Simulation summary

PBE run on Cd4Ca4As3PCl4 [P-6m2] finished: energy of mixing from CdCaAsCl and CdCaPCl in the P-6m2 structure = -0.003 meV/atom
revPBE run on AsCa4Cd4Cl4P3 [P-6m2, hexagonal] (remark: doubtful: it includes the strain energy of another functional's geometry) finished: energy of mixing from CdCaAsCl and CdCaPCl in the P-6m2 structure = 0.062 meV/atom